orthorhombic ZrO2 (space group Pbca, antipolar), coherent with the (101) plane of the polar phase at -2% biaxial strain, in its own most stable orientation
functional: r2SCAN
remark: not checked against measurements
energy above the polar Pca2_1 film: -19.4 meV per formula unit

Be:HfO2 in the antipolar Pbca phase, 3.12 cation% Be, with compensating V_O on 1.56% of O sites, epitaxial constraint: polar phase (111), biaxial strain -2%, orientation of lowest energy for this phase, 1 SQS, Hf31BeO63
functional: r2SCAN+rVV10
remark: not checked against measurements
energy above the polar Pca2_1 film: -21.7 meV per formula unit

antipolar Pbca phase of Hf0.5Zr0.5O2 with 6.25% Sn substitution on the cation sublattice, epitaxial constraint: polar phase (111), biaxial strain 0%, orientation of lowest energy for this phase, 1 SQS, Hf15Zr15Sn2O64
functional: HSE06 on r2SCAN+rVV10 geometries
remark: not checked against measurements
energy above the polar Pca2_1 film: -7.4 meV per formula unit

antipolar orthorhombic (Pbca) Hf0.5Zr0.5O2 with Sr on 3.12% of the cation sites and compensating vacancies on 1.56% of the O sites, clamped to the polar phase's (111) plane at 0% biaxial strain, in its own lowest orientation, one quasi-random Zr16Hf15SrO63 cell
functional: HSE06 on r2SCAN+rVV10 geometries
remark: not checked against measurements
energy above the polar Pca2_1 film: -11.0 meV per formula unit

Ti-doped polar orthorhombic Hf0.5Zr0.5O2 (Pca2₁) with Ti on 12.5% of cation sites, epitaxial constraint: polar phase (111), biaxial strain +2%, orientation of lowest energy for this phase, 1 SQS, Hf14Zr14Ti4O64
functional: LDA
remark: not checked against measurements
energy above the polar Pca2_1 film: 0.0 meV per formula unit

tetragonal (P42/nmc) HfO2 with Y on 12.5% of the cation sites and compensating vacancies on 3.12% of the O sites, clamped to the polar phase's (111) plane at +2% biaxial strain, in its own lowest orientation, one quasi-random Hf28Y4O62 cell
functional: r2SCAN+rVV10
remark: this method missed its lab check; the tetragonal cell is distorted, and is tetragonal only on average
energy above the polar Pca2_1 film: -11.4 meV per formula unit

Mg:HfO2 in the antipolar Pbca phase, 6.25 cation% Mg, with compensating V_O on 3.12% of O sites, epitaxial constraint: polar phase (111), biaxial strain -2%, orientation of lowest energy for this phase, 1 SQS, Hf30Mg2O62
functional: PBEsol
remark: not checked against measurements
energy above the polar Pca2_1 film: -23.6 meV per formula unit

Ga-doped m-ZrO2 (P21/c), 12.5 cat% Ga, with 3.12% compensating O vacancies, epitaxial constraint: polar phase (111), biaxial strain +2%, orientation of lowest energy for this phase, 1 SQS, Zr28Ga4O62
functional: r2SCAN
remark: not checked against measurements; the polar phase is strongly distorted
energy above the polar Pca2_1 film: 11.6 meV per formula unit

monoclinic (P21/c) ZrO2 with Ga on 6.25% of the cation sites and compensating vacancies on 1.56% of the O sites, clamped to the polar phase's (001) plane at -3% biaxial strain, in its own lowest orientation, one quasi-random Zr30Ga2O63 cell
functional: r2SCAN
remark: not checked against measurements
energy above the polar Pca2_1 film: -40.4 meV per formula unit

monoclinic (P21/c) Hf0.5Zr0.5O2 with Er on 6.25% of the cation sites and compensating vacancies on 1.56% of the O sites, clamped to the polar phase's (111) plane at 0% biaxial strain, in its own lowest orientation, one quasi-random Hf15Zr15Er2O63 cell
functional: r2SCAN+rVV10
remark: not checked against measurements; the monoclinic phase is strongly distorted
energy above the polar Pca2_1 film: 43.7 meV per formula unit

monoclinic (P21/c) HfO2 with Sr on 3.12% of the cation sites and compensating vacancies on 1.56% of the O sites, clamped to the polar phase's (001) plane at +2% biaxial strain, in its own lowest orientation, one quasi-random Hf31SrO63 cell
functional: r2SCAN+rVV10
remark: not checked against measurements
energy above the polar Pca2_1 film: -60.8 meV per formula unit

P42/nmc tetragonal Hf0.5Zr0.5O2, Ba on 3.12% of cation sites, compensating O vacancies on 1.56% of O sites, epitaxial constraint: polar phase (111), biaxial strain +2%, orientation of lowest energy for this phase, 1 SQS, Zr16Hf15BaO63
functional: HSE06 on r2SCAN+rVV10 geometries
remark: the same calculation in r2SCAN+rVV10 missed its lab check; the tetragonal cell is distorted, and is tetragonal only on average
energy above the polar Pca2_1 film: 35.2 meV per formula unit

antipolar o-HfO2 (Pbca) with 6.25% of cation sites occupied by Al and 6.25% by Ta, epitaxial constraint: polar phase (001), biaxial strain -2%, orientation of lowest energy for this phase, 1 SQS, Hf28Al2Ta2O64
functional: LDA
remark: not checked against measurements
energy above the polar Pca2_1 film: -24.2 meV per formula unit

Gd-doped m-HfO2 (P21/c), 6.25 cat% Gd, with 1.56% compensating O vacancies, epitaxial constraint: polar phase (111), biaxial strain 0%, orientation of lowest energy for this phase, 1 SQS, Hf30Gd2O63
functional: PBEsol
remark: not checked against measurements; the monoclinic phase is strongly distorted
energy above the polar Pca2_1 film: 31.5 meV per formula unit

lutetium-doped ZrO2 in the polar Pca2_1 phase, Lu on 6.25% of cation sites with compensating V_O on 1.56% of O sites, epitaxial constraint: polar phase (001), biaxial strain -2%, orientation of lowest energy for this phase, 1 SQS, Zr30Lu2O63
functional: r2SCAN+rVV10
remark: not checked against measurements
energy above the polar Pca2_1 film: -24.8 meV per formula unit

orthorhombic Hf0.5Zr0.5O2 (space group Pbca, antipolar), epitaxial constraint: polar phase (101), biaxial strain -1%, orientation of lowest energy for this phase, 1 SQS, Hf16Zr16O64
functional: r2SCAN+rVV10
remark: not checked against measurements
energy above the polar Pca2_1 film: -21.1 meV per formula unit